## gamma-Na2ZrF6
r²SCAN results
distance to the next valence band: 0.00 eV

## Na2GaBS4 in #82
r²SCAN results
distance to the next valence band: 0.62 eV

## K4InCl5 in #12
r²SCAN+rVV10 results
distance to the next valence band: 1.70 eV

## NaYP4O12 in #14
r²SCAN results
distance to the next valence band: 0.00 eV